Simulation summary

We ran PBEsol on HSE06 geometries on a Ge interstitial in zinc-blende SiGe (an ordered alloy, charge +1, spin 1/2, about Cs symmetry, nucleus: Si with 4 Ge at 2.40 to 2.41 Å, 4.58 Å from the atom with the most spin, mean of 2 alike) (remark: this charge is never the stable one) and found that its ∫(ρ↑ − ρ↓) dV over the atom's Voronoi cell is 0.024 electrons. We ran r²SCAN+rVV10 on the etch step PF3(g) → F (on 1 Al) + PF2 (on 1 Al and 1 N) (PF3 breaking its P-F bond) on clean (10-10) facet of AlN (0.93 nm² surface cell) and found that its ZPE correction to the reactant adsorption energy is 0.02 eV and its ΔZPE of reaction, from isolated reactants to product is 0.05 eV. We ran HSE06 ΔSCF on the mean line of the regular Ge atoms inside the Si0.5Ge0.5 in a stack of SiO2 on strain-free, (001)-oriented Si0.5Ge0.5 (remark: one small model of the interface; the alloy is an ordered stand-in) and found that its ΔE_B(Ge 2p) relative to GeH4(g) (solid from E_VBM of Si0.5Ge0.5, gas from E_vac) is -7.76 eV. We ran r²SCAN with half a core hole on an O atom (neighbours In at 2.04 Å (which has 5 O), In at 2.08 Å (6 O), In at 2.09 Å (5 O)) in a-In–Ga–Zn–O with cation ratio In:Ga:Zn = 10:1:1 (sample 4, generated by quenching, no defect introduced, smeared by 1 eV, energy axis anchored to the peak position measured for ZnO) (remark: such values missed their lab check; a learned potential made the glass) and found that its O K-edge absorption onset at a cross section of 0.25 Mb is 531.23 eV, its centre of gravity of the oxygen K-edge X-ray absorption spectrum over 528–548 eV is 538.82 eV, its O K-edge XANES peak energy (peak 1 of 3) is 533.2 eV, its hν at the 2nd of 3 O K-edge absorption maxima is 538.3 eV and its photon energy at the 3rd of 3 O K-edge absorption maxima is 540.7 eV. When the surface step TiH(CH3)Cl2* + H* ⟶ Ti(CH3)Cl2* + H2* on Al3Ti(110) terminated by Al is calculated with harmonic transition-state theory on r²SCAN+rVV10//rev-vdW-DF2 (remark: the same calculation in rev-vdW-DF2 missed its lab check on barriers; may include the slab's own magnetism; the saddle is only one stage's, and another may be higher; DFT didn't follow the whole path), the log10 k_b (s⁻¹ per site, unit coverages) at 300 °C is 6.3. We ran harmonic transition-state theory on rev-vdW-DF2 on the reaction HCHO* → HCO* + H* on Si-terminated C49-TiSi2(021) (axes a < c < b) (remark: this method missed its lab check on barriers; the surface itself rearranges) and found that its log₁₀ of the forward rate constant k_f (s⁻¹) at 200 °C is 3.2, its log₁₀ of the forward rate constant k_f (s⁻¹) at 300 °C is 5.0 and its log₁₀ of the forward rate constant k_f (s⁻¹) at 400 °C is 6.2. When (dimethylamino)trimethylsilane adsorbed on clean iridium (111) surface (1.02 nm² supercell) is calculated with RPBE//r²SCAN+rVV10 (remark: not checked against measurements), the molecular ΔE_ads (negative for binding) is 0.67 eV. We ran r2SCAN meta-GGA on (010) cleavage of nickel monosilicide (NiSi) [Pnma] (MnP structure, setting with c > a > b, interlayer spacing 1.67 Å at the cut, mixed Ni–Si termination on both surfaces) (remark: not checked against measurements) and found that its Griffith work of fracture after relaxation in a 1×1 in-plane cell (both fracture surfaces together) is 4.07 J/m², its sum of the unrelaxed surface energies of the two cleavage faces (γ_1 + γ_2) is 4.28 J/m², its critical cleavage stress σ_c for rigid separation is 31.9 GPa, its opening δ at σ_max is 0.6 Å and its rigid W_sep per broken bond is 0.63 eV. We ran rev-vdW-DF2 on MoO2I adsorbed on Si-terminated Mo3Si(110) and found that its minimum bond length from adsorbed-species molybdenum to surface silicon is 2.46 Å, its d_min(Mo_ads-Mo_surf) is 2.67 Å, its minimum bond length from adsorbed-species iodine to surface silicon is 3.02 Å, its minimum bond length from adsorbed-species iodine to surface molybdenum is 3.10 Å, its minimum bond length from adsorbed-species oxygen to surface silicon is 1.72 Å and its minimum bond length from adsorbed-species oxygen to surface molybdenum is 2.22 Å. We ran transition-state theory on optB88-vdW//r²SCAN+rVV10 on (1,3-cyclohexadiene)(p-cymene)ruthenium adsorbed on a full inhibitor layer of acetic acid (bound by AcOH + NH2* → C2H3O2* + NH3; 4.3 per nm²) on amorphous Si3N4 surface with 4.3 NH2 nm⁻² and 4.3 NH nm⁻² (A = 1.16 nm², P = 10 Pa) (remark: not checked against measurements; one patch of a glass that a learned potential made; the slab has a lower form; with estimated vibrations) and found that its log10 θ_eq of the intact molecule at 250 °C, neglecting reactions is -4.1. When the Al-H pair (Al_Ga–H_i) in indium gallium zinc oxide (InGaZnO4) [P2/m] (Ga and Zn ordered in rows, charge +1, C1 but nearly Cs symmetry, local vibrational mode: the 3rd highest of 4) is calculated with r2SCAN meta-GGA (remark: its lab check passed, but had no case like this; may lie within the host's longitudinal optical band), the ν_harm is 739 cm-1 and the wavenumber ν̃ in the harmonic approximation for ²H on the defect's H site is 736 cm-1. When the reaction SiH3Cl(g) → SiH3* + Cl* (dissociative adsorption) at two neighbouring atoms of a step's edge (bare Si and bare Si) on otherwise hydrogen-covered silicon (001)-(2×1) surface with SB steps in the nonrebonded configuration (4.73 nm² surface cell) is calculated with r²SCAN+rVV10, the zero-point energy correction to the activation energy from the adsorbed state is -0.02 eV, the ZPE correction to the apparent activation barrier, measured from the separated reactants is 0.01 eV, the zero-point energy correction to the adsorption energy before reaction is 0.03 eV and the ΔZPE of reaction (separated reactants → product) is 0.03 eV. When gaseous IrBr2 (name: iridium dibromide) is calculated with ωB97M-V//ωB97X-D3(BJ) (remark: a ground state's spin is unsure), the ΔE_relax (cation, neutral geometry → cation geometry) is -0.03 eV. We ran ωB97M(2) with measured sublimation enthalpies on the reaction MoHCp(CO)3(g) + 5 O2(g) → Mo(s) + 5 CO2(g) + 3 CO(g) + 3 H2(g) (remark: the same calculation in ωB97M-V missed its lab check) and found that its reaction enthalpy at 298 K is -19.68 eV. We ran PBE0-D3(BJ) on gaseous WCl5(NEt2) and found that its dipole moment μ is 5.97 D, its highest occupied molecular orbital (HOMO) energy is -7.93 eV, its calculated E_gap (HOMO-LUMO) is 3.45 eV, its zero point energy is 385.5 kJ mol⁻¹, its S°(298 K) is 540 J/(mol K) and its strongest IR band position (harmonic) is 357 cm-1. We ran r²SCAN+rVV10 on a shorted capacitor of polar (Pca21) Hf0.5Zr0.5O2 (111) between Ru(0001) electrodes (6 cation planes thick, ordered alloy, hcp Ru strained to fit the film, abrupt single-domain model, polarization counted from cubic fluorite, polarized from bottom to top, with one O vacancy just above cation plane 5 from the bottom (by its place in the cubic fluorite), on a site that is threefold in the bulk, one per 45 Å², neutral cell, planes counted from the interface that the polarization points away from) (remark: not checked against measurements) and found that its Fermi-level density of states of cation layer 1 is 0.092 per eV per cation, its Fermi-level density of states of cation layer 2 is 0.0055 per eV per cation, its Fermi-level density of states of cation layer 3 is 0.00032 per eV per cation, its Fermi-level density of states of cation layer 4 is 0.00036 per eV per cation, its Fermi-level density of states of cation layer 5 is 0.0084 per eV per cation and its Fermi-level density of states of cation layer 6 is 0.14 per eV per cation. We ran DFT-LDA on a 7-layer stack of BN in Ab Bc Ca Ab Bc Ca Ab stacking (registry given bottom first, anions in caps) (remark: not checked against measurements) and found that its VBM energy with the top-side vacuum level set to zero is -5.246 eV and its conduction band minimum relative to the top vacuum level is -1.810 eV. When the polar Pca2₁ phase of Hf0.5Zr0.5O2 with 6.25 cat.% Ce (one Hf15Zr15Ce2O64 quasi-random supercell as a single-domain (001) film, equibiaxial strain of -1%, Voigt axes set with 1 on the long axis and 3 on the polarization vector counted from the fluorite structure) is calculated with DFT (PBEsol) (remark: not checked against measurements), the out-of-plane d33,f of a substrate-clamped film is -3.18 pm/V. We ran r2SCAN meta-GGA on Zr on Ni's site in NiAl [Pm-3m] and found that its net Bader charge of zirconium is 0.87 e, its local magnetic moment on Zr is 0.0 μ_B, its relaxation volume is 17.3 Å^3, its shortest zirconium-aluminum distance is 2.68 Å and its shortest zirconium-nickel distance is 2.82 Å. When the gas-phase dissociation ZnEtBr⁺ → ZnBr⁺ + C2H5 is calculated with ωB97M-V//ωB97X-D3(BJ) (remark: not checked against measurements), the dissociation energy at 0 K is 2.16 eV. We ran rev-vdW-DF2 on Co(PF2)(PF3)* dissociation into Co(PF3)* and PF2* on the Al/Co-terminated CoAl(110) surface (remark: this method puts whole depositions too far uphill) and found that its reaction energy relative to isolated adsorbed species, without coadsorbate interactions is -0.02 eV. We ran ωB97M-V//ωB97X-D3(BJ) on gaseous Ir(OMe) (name: methoxoiridium) (remark: not checked against measurements) and found that its adiabatic IP is 8.25 eV and its vertical electron affinity (VEA) is 1.15 eV. When a Zn atom (neighbours O at 1.92, 1.94 and 1.96 Å; H at 1.63 Å; nearest metal Zn at 2.85 Å; 1.63 Å from the defect) at interstitial H (charge 0; as H on metal; nearest metals Zn at 1.6 Å, Zn at 1.7 Å, Zn at 2.8 Å, In at 2.9 Å and Zn at 3.4 Å) in amorphous In-Zn-O with In:Zn = 1:3 is calculated with HSE06 on r²SCAN geometries (remark: a learned potential made the glass; the structure isn't a minimum in HSE06; this form is never the stable one in HSE06), the s-orbital spin population in the atom's PAW sphere is -0.020 electrons, the p spin population ρ_p inside the atom's PAW sphere is -0.014 electrons and the spin-up minus spin-down d occupation in the atom's PAW sphere is 0.120 electrons. We ran PBEsol ΔSCF on r²SCAN geometries on an O atom (bonded to 1 Hf at 2.10 Å and 2 Zr at 2.12 to 2.17 Å; 3.9 Å into the orthorhombic Hf0.5Zr0.5O2 from the electrode's outer plane that the polarization points away from) in a stack of Hf0.5Zr0.5O2 (orthorhombic) between two W(001) contacts (remark: atoms' shifts narrowly missed their lab check; one small model of the interface; the shift's zero is unsure by a few tenths of an eV) and found that its O 1s CLS (ref. mean BE in o-Hf0.5Zr0.5O2, 3–5.5 Å away from the metal) is -0.45 eV, its initial-state part of the O 1s shift (relative to the mean line 3 to 5.5 Å from the metal in the orthorhombic Hf0.5Zr0.5O2) is -0.32 eV and its final-state (screening) part of the O 1s shift (relative to the mean line 3 to 5.5 Å from the metal in the orthorhombic Hf0.5Zr0.5O2) is -0.13 eV. When the reaction MoBr* → Mo* + Br* on Si-terminated tetragonal MoSi2(112) precovered with 7.3 Si per nm² (surface cell area 1.24 nm²) is calculated with RPBE//rev-vdW-DF2 (remark: the search may have missed a lower arrangement of the layer; only an estimate, as no saddle converged), the activation energy (E_a) relative to the adsorbed reactant state is 0.43 eV and the TS energy shift, covered minus clean surface, gas-referenced is -0.24 eV. We ran r2SCAN meta-GGA on C on O's site next to interstitial Li in alpha-quartz SiO2 [P3221] (charge -1, C1 symmetry, local vibrational mode: the only one, in a phonon gap) (remark: its lab check passed, but had no case like this) and found that its ν_harm is 1025 cm-1. When the initial uptake of tetrakis(dimethylamido)hafnium after the inhibitor C6H6 (100 Pa; a full layer wherever it stays) on pristine Ru(0001) compared to a-HfO2 with a surface OH density of 6.7 per nm² (precursor partial pressure 10 Pa) is calculated with transition-state theory on rev-vdW-DF2//r²SCAN+rVV10 (no better than guessing on published processes) (remark: this method missed its lab check on sticking probabilities; first steps on ideal surfaces, not a film's selectivity; one patch of a glass that a learned potential made; this approach missed its lab check on selectivity; uptake on Ru(0001) is rough), the log10 of the uptake rate ratio of Ru(0001) to HfO2 at 150 °C is -22.1. When CaCu4In [F-43m] is calculated with TASK (remark: not checked against measurements), the ballistic conductance per unit area across the (001) plane is 0.596 ×10¹⁵ S/m², the ballistic conductance per unit area across the (110) plane is 0.649 ×10¹⁵ S/m², the ballistic conductance per unit area across the (111) plane is 0.644 ×10¹⁵ S/m² and the ballistic conductance per area, mean over all planes is 0.632 ×10¹⁵ S/m². When an unsupported MgO(210) film (NaCl structure, Fm-3m, 26 cation layers) (clean surface) is calculated with r²SCAN+rVV10 (remark: not checked against measurements), the layer-resolved ECoN averaged over both slab faces, cation layer 1 from the surface is 3.9, the layer-resolved ECoN averaged over both slab faces, cation layer 2 from the surface is 4.9, the layer-resolved ECoN averaged over both slab faces, cation layer 3 from the surface is 5.8, the layer-resolved ECoN averaged over both slab faces, cation layer 4 from the surface is 6.0, the layer-resolved ECoN averaged over both slab faces, cation layer 5 from the surface is 6.0 and the layer-resolved ECoN averaged over both slab faces, cation layer 6 from the surface is 6.0. We ran LAK on a Mo(110)/a-Al2O3/Mo(110) MIM stack with an additional O areal density of 6.2 nm⁻² (interface (2)) (remark: one small model of the interface; the same calculation in HSE06 failed its lab check on electron barriers) and found that its E_F − E_VBM of the oxide is 3.04 eV. When the gas-phase dissociative ionization e⁻ + HfH(NMe2) → Hf(NMe2)⁺ + H + 2 e⁻ is calculated with B2GP-PLYP-D3(BJ)//ωB97X-D3(BJ) (remark: not checked against measurements; the spin-orbit correction may lower a closed shell slightly too much), the thermochemical onset at 0 K is 8.64 eV. When a surface Ru atom (bonded to 9 Ru, and to I of the adsorbate; level with the adsorbate-free surface's top heavy atom; one of 5 alike) beside reacted SiH2I2 (split into Si (on Ru), 2 × H (on Ru) and 2 × I (on Ru)) on adsorbate-free Ru(0001) (adsorption density 0.99 nm⁻²) is calculated with RPBE ΔSCF on r²SCAN+rVV10 geometries (remark: its lab check passed, but had no case like this; other products may be lower), the binding energy E_b of the ruthenium 3d5/2 level with respect to the Fermi energy after calibration to one experimental line is 279.70 eV and the ruthenium 3d5/2 core-electron binding energy shift (ΔCEBE) from the same level in the substrate is -0.30 eV.